DFT results

HSE06 predicts that a molybdenum atom occupying a silicon lattice site in beta-carborundum (3C polytype, charge 0, spin 1, about Td symmetry, nucleus: Si with 4 C at 1.89 Å, 4.36 Å from the atom with the most spin, mean of 6 alike) (remark: the isotropic part lacks core polarization) has a ²⁹Si isotropic hyperfine coupling constant of -0.83 MHz and an anisotropic part b of the silicon-29 hyperfine interaction (where A∥ = a + 2b) of -0.19 MHz.
r²SCAN on HSE06 geometries gives titanium in an interstitial position in diamond cubic elemental silicon (charge 0, spin 1, about C3v symmetry, nucleus: Si with 4 Si at 2.35 to 2.36 Å, 4.52 Å from the atom with the most spin, mean of 3 alike) (remark: the ground state is unsure; the isotropic part lacks core polarization) a ²⁹Si isotropic hyperfine coupling constant of 7.93 MHz and an anisotropic part b of the silicon-29 hyperfine interaction (where A∥ = a + 2b) of -0.18 MHz.
r²SCAN on HSE06 geometries predicts that a gallium–germanium defect pair (Ga<sub>Si</sub>–Ge<sub>Si</sub>) in α-quartz silicon(IV) oxide (charge 0, spin 1/2, about C1 symmetry, nucleus: Si with 4 O at 1.60 to 1.62 Å, 3.62 Å from the atom with the most spin) (remark: HSE06, which gave the structure, may spread the hole too far; the isotropic part lacks core polarization) has a ²⁹Si isotropic hyperfine coupling constant of 1.84 MHz and an anisotropic part b of the silicon-29 hyperfine interaction (where A∥ = a + 2b) of -0.30 MHz.